Simulation summary

Formula, Case, Method, Minimum W–O_ligand bond length [angstrom], Longest bond length from W to the ligand's O [Å], Shortest bond length from W to oxo [Å], Longest bond length from W to oxo [Å]
[WO3(O2)]2− in water, "roughly trigonal bipyramidal, singlet, ligand bound by 2 O; ligand, in any protonation state: peroxide", B3LYP-D4/C-PCM with no outer waters, 1.991, 2.038, 1.777, 1.794